* Si2N2O (space group Cmc21), Ni on Si's site, charge +1, spin 5/2, about C1 symmetry, nucleus: Ni with 1 O at 1.75 Å and 3 N at 1.85 to 1.89 Å, part of the defect and with the most spin: PBEsol on HSE06 geometries (remark: not checked against measurements; the sign means little, as η is near 1) eQV_zz/h for ⁶¹Ni -16.7 MHz